DFT results

- AsCoNi (Amm2, #38): r²SCAN bulk modulus K 156 GPa
- B1 lutetium monoselenide: r²SCAN bulk modulus K 93 GPa
- Ba3CaO9Te2 (P-3m1, #164): r²SCAN bulk modulus K 116 GPa
- Fe6IrRh (P4/mmm, #123): r²SCAN bulk modulus K 212 GPa
- Ag2Nb2O21P6 (P6_3/m, #176): r²SCAN bulk modulus K 30 GPa
- DyFe4Si2 (Pnnm, #58): r²SCAN bulk modulus K 137 GPa
- Mg4PtZn (F-43m, #216): r²SCAN bulk modulus K 55 GPa
- B2CrRu5Sc2 (P4/mbm, #127): r²SCAN bulk modulus K 246 GPa